Computed values

orthorhombic Ca2VO3 in No. 71 (-1.6% uniaxial strain along [010]) was studied in PBEsol+DMFT, where its max. long-lived d moment (PM state) equals 2.926 Bohr magnetons and its largest instantaneous d-electron local moment equals 2.999 Bohr magnetons.

CoPt8 in I4/mmm was studied in PBEsol+DMFT, where its max. long-lived d moment (PM state) equals 1.808 Bohr magnetons and its largest instantaneous d-electron local moment equals 2.013 Bohr magnetons.

cubic RuPdP in No. 216 was studied in PBEsol+DMFT, where its max. long-lived d moment (PM state) equals 0.064 Bohr magnetons, its largest instantaneous d-electron local moment equals 1.478 Bohr magnetons and its quasiparticle mass enhancement equals 1.134.

Within PBEsol+DMFT, cubic Mn2CoSn in No. 216 (+2% biaxial strain in the (111) plane, other dimensions held) is found to have a max. long-lived d moment (PM state) of 3.649 Bohr magnetons and a largest instantaneous d-electron local moment of 3.781 Bohr magnetons.

Within PBEsol+DMFT, NiAuAl2 in R3m is found to have a max. long-lived d moment (PM state) of 0.117 Bohr magnetons, a largest instantaneous d-electron local moment of 0.969 Bohr magnetons and a quasiparticle mass enhancement of 1.302.

Within PBEsol+DMFT, orthorhombic WRhO4 in No. 65 is found to have a max. long-lived d moment (PM state) of 0.033 Bohr magnetons, a largest instantaneous d-electron local moment of 1.072 Bohr magnetons and a quasiparticle mass enhancement of 1.025.

Within PBEsol+DMFT, tetragonal vanadium monoxide (VO) in No. 129 (+0.75% shear strain between [100] and [001]) is found to have a max. long-lived d moment (PM state) of 0.514 Bohr magnetons, a largest instantaneous d-electron local moment of 1.793 Bohr magnetons and a quasiparticle mass enhancement of 1.772.

Within PBEsol+DMFT, orthorhombic PdAu3 in No. 25 is found to have a max. long-lived d moment (PM state) of 0.012 Bohr magnetons, a largest instantaneous d-electron local moment of 0.610 Bohr magnetons and a quasiparticle mass enhancement of 1.016.

ZrNbN2 in C2/m was studied in PBEsol+DMFT, where its max. long-lived d moment (PM state) equals 0.165 Bohr magnetons, its largest instantaneous d-electron local moment equals 1.608 Bohr magnetons and its quasiparticle mass enhancement equals 1.104.

Within PBEsol+DMFT, TaCo2Ga in Fm-3m is found to have a max. long-lived d moment (PM state) of 0.496 Bohr magnetons, a largest instantaneous d-electron local moment of 1.461 Bohr magnetons and a quasiparticle mass enhancement of 1.881.

Within PBEsol+DMFT, orthorhombic RuNiGaAl in No. 47 is found to have a max. long-lived d moment (PM state) of 0.059 Bohr magnetons, a largest instantaneous d-electron local moment of 1.386 Bohr magnetons and a quasiparticle mass enhancement of 1.175.

Within PBEsol+DMFT, CaPd3B in P4mm is found to have a max. long-lived d moment (PM state) of 0.008 Bohr magnetons, a largest instantaneous d-electron local moment of 0.693 Bohr magnetons and a quasiparticle mass enhancement of 1.008.